First-principles data

α-cristobalite SiO2 (101) with silanol number αOH = 4.9 nm⁻² (single silanols), C atom (in a molecule with no bond to the surface; bonded to 3 H and C) of intact adsorbed HexSH, coverage 0.61 × 10¹⁴ cm⁻² by r2SCAN on r2SCAN+rVV10 geometries → C Bader charge (ground state) -0.03 e, C Bader charge (core-hole state, incl. hole charge) -1.09 e, screening electrons gained by the adsorbate with the core hole (Bader count, which overstates charge transfer) 0.04